| compound | symmetry | system | theory | result |
|---|---|---|---|---|
| T′-La2CuO4 | I4/mmm | +3% biaxial strain in the (110) plane, other dimensions held | AM05 | density of states within about 0.2 eV of the Fermi level 0.141 states/eV per atom |
| Mg$_{2}$SbN | No. 166 | - | PBEsol | density of states within about 0.2 eV of the Fermi level 0.132 states/eV per atom; shear modulus (Hill average) 38.25 GPa; Young's modulus (Hill average) 98.60 GPa; elastic constant C11 192.2 GPa; elastic constant C12 66.19 GPa; elastic constant C13 15.09 GPa |
| Ti2AlCu | P4/mmm | on the lattice of Ti2AlAg | optB86b-vdW+SOC | density of states within about 0.2 eV of the Fermi level 1.290 states/eV per atom; largest spin moment on one atom 0.002 μB |
| Ge3Si2C | P3m1 | +1% biaxial strain in the (10-10) plane, other dimensions held | LDA | density of states within about 0.2 eV of the Fermi level 0.097 states/eV per atom; energy relative to the unstrained cell 2.452 meV/atom; mean in-plane stress, positive in tension 2.373 GPa |